Simulation summary

Q: What does DFT-HSE06 give for β-magnesium silver antimonide (P4/nmm) (+1.5% biaxial strain in the (100) plane)?
A: The electronic density of states near the Fermi level (within about 0.2 eV) is 0.111 states/eV per atom, the energy difference ΔE with respect to the unstrained lattice is 3.542 meV atom⁻¹ and the mean biaxial stress (tension positive) is 1.668 GPa.

Q: What does HISS give for In4AlN3Sb2 (Imm2)?
A: The electronic density of states near the Fermi level (within about 0.2 eV) is 0.150 states/eV per atom.

Q: What does DFT (LDA) give for Nb2WTiSi4 (niobium tungsten titanium silicide) (Pmm2)?
A: The electronic density of states near the Fermi level (within about 0.2 eV) is 0.504 states/eV per atom.

Task: estimate the DFT-PBEsol result for Y4CNO2 (I4/mmm) (on the lattice of Sc4CNO2).
Answer: electronic density of states near the Fermi level (within about 0.2 eV) 0.189 states/eV per atom

Task: estimate the HSE12 result for the Ca-La-Cd-Cu compound CaLaCdCu (F-43m).
Answer: electronic density of states near the Fermi level (within about 0.2 eV) 0.572 states/eV per atom and mean Fermi velocity ⟨vF⟩ 4.688 10⁵ m/s

Task: estimate the DFT (LDA) result for Ti2Cu3Ga (P4/mmm) (remark: doubtful).
Answer: electronic density of states near the Fermi level (within about 0.2 eV) 0.939 states/eV per atom

Q: What does WC give for rock-salt zinc telluride (Fm-3m)?
A: The electronic density of states near the Fermi level (within about 0.2 eV) is 0.528 states/eV per atom.

Q: What does DFT (LDA) give for ZrPdGe (zirconium palladium germanide) (P6_3mc)?
A: The electronic density of states near the Fermi level (within about 0.2 eV) is 0.290 states/eV per atom.

Task: estimate the DFT-r2SCAN result for Ba2IrZnN (barium iridium zinc nitride) (P4/mmm) (+1% uniaxial strain along [110]).
Answer: electronic density of states near the Fermi level (within about 0.2 eV) 0.442 states/eV per atom, energy difference ΔE with respect to the unstrained lattice 0.291 meV atom⁻¹ and uniaxial tensile stress (negative in compression) 0.355 GPa

Task: estimate the DFT-HSE06 result for InGa3PSb3 (P3m1).
Answer: electronic density of states near the Fermi level (within about 0.2 eV) 0.040 states/eV per atom

Task: estimate the r²SCAN-L result for AgIn (P4/nmm).
Answer: electronic density of states near the Fermi level (within about 0.2 eV) 0.389 states/eV per atom

Q: What does LAK give for V4Ga2CN (P-3m1) (remark: doubtful: the average over energy may be far from the value at the Fermi level itself, and can even change the other way)?
A: The electronic density of states near the Fermi level (within about 0.2 eV) is 0.574 states/eV per atom.